Computed values

crystal & symmetry & lab value & theory & remark & result \\
\hline
Li$_{2}$CuSb & F$\bar{4}$3m & - & PET-OMat-S (machine-learned potential) & - & volume 15.9 Å³/atom \\
BaMg2Bi2 & P-3m1 & - & GGA-PBEsol & - & bulk modulus 35 GPa \\
NaLi$_{3}$H$_{4}$ & Pm$\bar{3}$m & - & GGA-PBEsol & - & transverse speed of sound in a polycrystal 5.699 km/s; elastic Debye temperature 874.5 K \\
TiPtAl$_{2}$ & P3m1 & - & PET-MAD-S 1.6 (machine-learned potential) & - & lowest optical phonon at the zone centre (negative if imaginary) 85.49 cm⁻¹ \\
Hg$_{2}$S & Pn$\bar{3}$m & - & GGA-PBE & doubtful & density of states within about 0.2 eV of the Fermi level 0.702 states/eV per atom \\
Hf$_{2}$TiC$_{3}$ & P$\bar{3}$m1 & - & r²SCAN & - & resistivity from phonons at 300 K (in the basal plane) 14.62 μΩ cm; resistivity from phonons at 300 K (along c) 13.49 μΩ cm; electron-phonon coupling constant λ 0.211; electrons' mean free path at 300 K 20.82 nm \\
Mg4Ag4Sb3As & P-43m & - & PET-OMAD-S (machine-learned potential) & - & energy of formation -0.24 eV/atom \\
c-boron nitride & - & band gap = 6.27 eV (β, indirect) & GW (G₀W₀@PBE) & - & computed band gap 6.07 eV \\